The etch step (*O)3Si(CH3) + HF(g) + HF(g) → (*O)2SiF(CH3) + *OH + HF(g) (HF breaking the Si-O back bond, with a second HF as the proton's relay) on α-cristobalite SiO2(101) with 4.9 Si-CH3 per 100 Å² (simulation box with 1.63 nm² in-plane area) was studied in HSE06-D3(BJ)//r²SCAN+rVV10 with a CCSD(T) cluster correction (remark: not checked against measurements), where its co-adsorption energy of both molecules before reaction (negative if bound) equals -0.77 eV, its reaction energy (from the separated reactants to the separated products) equals 0.65 eV and its reaction energy (from the separated reactants to the adsorbed products, before desorption) equals 0.50 eV.

Within RPBE//r²SCAN+rVV10, the etch step (*GeH)(*Si)2Si(OH) + HF(g) + H2O(g) → (*GeH)(*Si)2SiF + H2O(g) + H2O(g) (HF replacing OH, with H2O as the proton's relay) on (100)-oriented Si0.5Ge0.5 with every surface dimer passivated as Si–OH and Ge–H, on alternate sides of the dimer row (1.22 nm² surface cell, reaction at Si breaking its 1.66 Å bond, initial-state bond distances 1.66 Å (O), 2.35 Å (Si), 2.36 Å (Si) and 2.47 Å (Ge)) (remark: not checked against measurements; one random arrangement of the alloy) is found to have a co-adsorption energy of both molecules before reaction (negative if bound) of -0.59 eV, a reaction energy (from the separated reactants to the separated products) of -0.44 eV, a reaction energy (from the separated reactants to the adsorbed products, before desorption) of -0.52 eV and a desorption energy of both gaseous products of 0.07 eV.

Within r²SCAN+rVV10, the etch step (*N)2(*NH)SiF + HF(g) + MeOH(g) → (*N)2SiF2···*NH2 + CH3OH(g) (HF adding across the Si-N back bond (to *NH), with MeOH as the proton's relay) on (0001) surface of β-Si3N4 terminated by NH2 (6.0 nm⁻²) and NH (6.0 nm⁻²) (simulation box with 1.50 nm² in-plane area) (remark: not checked against measurements) is found to have a co-adsorption energy of both molecules before reaction (negative if bound) of -1.55 eV, a reaction energy (from the separated reactants to the separated products) of 0.08 eV, a reaction energy (from the separated reactants to the adsorbed products, before desorption) of -0.61 eV and a desorption energy of the gaseous product of 0.69 eV.